## gaseous GeCl3I, name: trichloroiodogermane
binary-encounter-Bethe (BEB) theory on G0W0 levels//ωB97X-D3(BJ) results
remark: not checked against measurements
electron energy E_max at peak ionization cross section: 64 eV

## monoclinic HfO2 (space group P21/c), S on O's site next to Si on Hf's site, charge -1, spin 1/2, on the O site with 4 Hf at a mean 2.20 Å, about C1 symmetry, nucleus: Hf with 6 O at 2.03 to 2.21 Å and 1 S at 2.50 Å, 4.33 Å from the atom with the most spin
DD-PBE0 on HSE06 geometries results
remark: this charge is never the stable one
atomic spin population (Voronoi partitioning): 0.056 electrons

## gas-phase dissociation Hf(SiCl3)(NMe2)3 → Hf(NMe2)3 + SiCl3
B2GP-PLYP-D3(BJ)//ωB97X-D3(BJ) results
remark: not checked against measurements
0 K bond dissociation energy: 3.69 eV

## HfZrO4 (space group Pc), Ag on Hf's site, net spin 2 μB at charge +1 and 1 μB at charge 0, in a metastable form at charge 0
DD-r²SCAN results
remark: the same atoms are lower as another defect; the carrier changes its orbital on the way; the host also self-traps holes; such barriers missed their lab check, and real ones can be far lower
ΔEb for h⁺ capture (Marcus), initial charge state 0: 0.01 eV